First-principles data

formula, symmetry, theory, result
Sc4Ir2Au, R-3m, r2SCAN, mean Sc Bader volume 11.2 Å3; mean Ir Bader volume 32.8 Å3; mean Au Bader volume 24.1 Å3
SrGeSe3, C2/m, r2SCAN+rVV10, mean Sr Bader volume 20.6 Å3; mean Ge Bader volume 15.4 Å3; mean Se Bader volume 33.8 Å3
Mn2Au6Ga, P42/mnm, r2SCAN, mean Mn Bader volume 10.9 Å3; mean Au Bader volume 19.5 Å3; mean Ga Bader volume 12.1 Å3
Cu3Si, Pm-3m, r2SCAN, mean Cu Bader volume 11.1 Å3; mean Si Bader volume 13.3 Å3
BaPtCuBi2, P21/m, r2SCAN+rVV10, mean Ba Bader volume 26.8 Å3; mean Pt Bader volume 27.0 Å3; mean Cu Bader volume 17.9 Å3; mean Bi Bader volume 28.1 Å3
Na6MgF8, Fm-3m, r2SCAN, mean Na Bader volume 8.0 Å3; mean Mg Bader volume 4.4 Å3; mean F Bader volume 16.8 Å3
Ti3Ir3Ge2Si, P-62m, r2SCAN, mean Ti Bader volume 10.1 Å3; mean Ir Bader volume 20.3 Å3; mean Ge Bader volume 16.3 Å3; mean Si Bader volume 10.1 Å3
CePd5Al2, I4/mmm, r2SCAN, mean Ce Bader volume 17.9 Å3; mean Pd Bader volume 20.0 Å3; mean Al Bader volume 6.0 Å3
C19H15NO4, P-1, r2SCAN+rVV10, mean C Bader volume 9.2 Å3; mean H Bader volume 6.0 Å3; mean O Bader volume 17.2 Å3; mean N Bader volume 11.2 Å3
CaCoNi, Imma, r2SCAN, mean Ca Bader volume 12.6 Å3; mean Ni Bader volume 17.4 Å3; mean Co Bader volume 16.7 Å3
Hf6Al7, R-3m, r2SCAN, mean Hf Bader volume 18.4 Å3; mean Al Bader volume 18.0 Å3
ScMg2Rh, P4mm, r2SCAN, mean Sc Bader volume 12.7 Å3; mean Mg Bader volume 16.2 Å3; mean Rh Bader volume 32.8 Å3